Simulation summary

Formula, Space group, Case, Method, Remark, Result
Zn3MgO4, Amm2, -1% [010] uniaxial strain, rigid-ion Morse (force field), -, "total energy per atom referenced to zero strain 0.396 meV/atom; σ (uniaxial, tension positive) -1.018 GPa"
GaIn2Sb3, Cc, "under biaxial strain of +1% in the (010) plane, other dimensions fixed", DFT (r2SCAN), -, total energy per atom referenced to zero strain 2.068 meV/atom; half-trace of the in-plane stress tensor (compression negative) 0.981 GPa
ZrTi3Si2Ge2, Pm, -0.8% biaxial strain in the (010) plane, MACE-MPA-0 (machine-learned potential), -, total energy per atom referenced to zero strain 1.804 meV/atom; half-trace of the in-plane stress tensor (compression negative) -2.263 GPa
GeSi3, P3m1, -0.8% uniaxial strain along [0001], MACE-MPA-0 (machine-learned potential), -, "total energy per atom referenced to zero strain 0.759 meV/atom; σ (uniaxial, tension positive) -1.433 GPa"
Sn3MoS8, R-3m, "under biaxial strain of +2% in the (0001) plane, other dimensions fixed", PET-MAD-S 1.6 (machine-learned potential), -, total energy per atom referenced to zero strain 5.119 meV/atom; half-trace of the in-plane stress tensor (compression negative) 1.665 GPa
CuAu-ordered GaInP2, P-4m2, +0.8% biaxial strain in the (001) plane, DFT (LDA), -, total energy per atom referenced to zero strain 0.972 meV/atom; half-trace of the in-plane stress tensor (compression negative) 0.896 GPa
Si3Ge2Sn, Imm2, "(001) biaxial strain, ε = +1%", GFN1-xTB (tight binding), -, total energy per atom referenced to zero strain 1.551 meV/atom; half-trace of the in-plane stress tensor (compression negative) 1.013 GPa
SiGe, Cm, "(010) biaxial strain, ε = -2%", DFT (PBEsol), doubtful, total energy per atom referenced to zero strain 10.11 meV/atom
tetragonal WO3, P4/ncc, +2.4% biaxial strain in the (001) plane, MACE-MPA-0 (machine-learned potential), doubtful, total energy per atom referenced to zero strain 17.67 meV/atom; half-trace of the in-plane stress tensor (compression negative) 9.413 GPa
CoNi3GeSi3, Pm, +1% biaxial strain in the (010) plane, MACE-MPA-0 (machine-learned potential), -, total energy per atom referenced to zero strain 0.891 meV/atom; half-trace of the in-plane stress tensor (compression negative) 1.159 GPa
Zn3CdO4, R3m, "(0001) biaxial strain, ε = -1.5%", DFT (PBEsol), -, total energy per atom referenced to zero strain 3.782 meV/atom; half-trace of the in-plane stress tensor (compression negative) -2.994 GPa
SnGeSi14, P-42m, -4.5% [100] uniaxial strain, PET-MAD-S 1.6 (machine-learned potential), -, "total energy per atom referenced to zero strain 12.42 meV/atom; σ (uniaxial, tension positive) -4.067 GPa"